compound & system & theory & remark & result \\
\hline
4L WS$_2$ (AbA-CaC-BcB-CbC) & stacking notation starts at the bottom, capitals mark anions & r²SCAN+rVV10 & - & lattice parameter fixed to that of the isolated monolayer 3.173 Å \\
5-layer WSe$_2$ slab with the stacking sequence AbA-CaC-AcA-CbC-BcB & stacking notation starts at the bottom, capitals mark anions & LDA & not checked against measurements & lattice parameter fixed to that of the isolated monolayer 3.252 Å; electrostatic potential step Δφ across the slab (vacuum above minus below) 1.1 mV; out-of-plane 2D polarization (positive upward) 0.010 pC/m \\
CuInP$_2$S$_6$ single layer adopting the CuInP$_2$S$_6$-type lattice & -1% in-plane biaxial strain, relaxation started from the polar phase, upward polarization & PBEsol & not checked against measurements & a 5.988 Å; distance between the top and bottom atomic planes 3.37 Å; out-of-plane 2D polarization (positive upward) 3.650 pC/m; voltage of the top-side vacuum with respect to the bottom-side vacuum 0.413 V; mean in-plane 2D stress (positive if tensile) -0.99 N/m \\
bilayer α-In$_2$Se$_3$ (tetrahedral sides facing away from each other) sliding from AbBcA BaCcB to AbBcA CbAaC stacking & biaxially strained by +4%, stacking written from the bottom layer up, anion sites capitalized & rev-vdW-DF2 & not checked against measurements & a (constrained to the lattice constant of an identically strained monolayer) 4.219 Å; C11 component of the monolayer's 2D stiffness tensor 49.0 N/m; C12 component of the monolayer's 2D stiffness tensor 18.3 N/m \\
MoSe$_2$/WSe$_2$/WSe$_2$ trilayer with AbA BaB AbA stacking (bottom to top) & bottom-up stacking notation, uppercase anions, strained into a commensurate 1×1 cell & rev-vdW-DF2 & not checked against measurements & a 3.297 Å; interlayer binding energy per van der Waals gap 22.99 meV/Å^2; electrostatic potential step Δφ across the slab (vacuum above minus below) 40.1 mV; out-of-plane 2D polarization (positive upward) 0.355 pC/m \\
parallel InSe homobilayer undergoing a sliding-induced stacking transition from AbbA BccB to AbbA CaaC & layers pressed together at 2 GPa, registry given from bottom to top, anions as capital letters & r²SCAN+rVV10 & not checked against measurements & lattice parameter fixed to that of the isolated monolayer 4.005 Å; change in the electrostatic potential jump, upper minus lower vacuum 10.6 mV; 2D ferroelectric polarization (half the magnitude of the out-of-plane dipole change per area on switching) 0.047 pC/m; sliding barrier ΔE 41.56 meV per unit cell; interlayer sliding barrier per unit area 2.992 meV/Å^2; ideal interlayer shear strength 646 MPa \\
5-layer stack of BN in Ab Ca Ab Ca Ac stacking & stacking notation starts at the bottom, capitals mark anions & LDA & not checked against measurements & lattice parameter fixed to that of the isolated monolayer 2.489 Å; electrostatic potential step Δφ across the slab (vacuum above minus below) -151.4 mV; out-of-plane 2D polarization (positive upward) -1.341 pC/m \\
5-layer stack of MoS2 in AbA BcB CaC BcB AbA stacking & stacking notation starts at the bottom, capitals mark anions & r²SCAN+rVV10 & - & lattice parameter fixed to that of the isolated monolayer 3.171 Å; electrostatic potential step Δφ across the slab (vacuum above minus below) 0.0 mV; out-of-plane 2D polarization (positive upward) 0.000 pC/m \\